DFT results

r2SCAN run on Cu3GeO2(PO4)2 (space group P21/m), Cu_Ge + Ge_Cu antisite pair, charge: 0 finished: formation energy of a pair of neighbouring anti-site defects = 2.57 eV
r2SCAN run on Nb3Ga2 (space group P4/mbm), Ga and Nb on each other's sites, charge: 0 finished: formation energy of a pair of neighbouring anti-site defects = 3.72 eV
r2SCAN run on C15 LuNi2, Lu_Ni + Ni_Lu antisite pair, charge: 0 finished: formation energy of a pair of neighbouring anti-site defects = 2.57 eV
r²SCAN+rVV10 run on 3R-tungsten(IV) selenide, Se_W + W_Se antisite pair, charge: 0 finished: formation energy of a pair of neighbouring anti-site defects = 8.54 eV
r2SCAN run on LaCuSi (space group P63/mmc), Cu_Si + Si_Cu antisite pair, charge: 0 finished: formation energy of a pair of neighbouring anti-site defects = 0.79 eV
r2SCAN run on Ca2SnGe2 (space group P4/mbm), Ge_Sn + Sn_Ge antisite pair, charge: 0 finished: formation energy of a pair of neighbouring anti-site defects = 0.65 eV
r2SCAN run on VAs2 (vanadium diarsenide) (space group C2/m), As/V site exchange, charge: 0 finished: formation energy of a pair of neighbouring anti-site defects = 3.97 eV
r2SCAN run on CaInIrO6 (space group P-31c), Ca_In + In_Ca antisite pair, charge: 0 finished: formation energy of a pair of neighbouring anti-site defects = 0.29 eV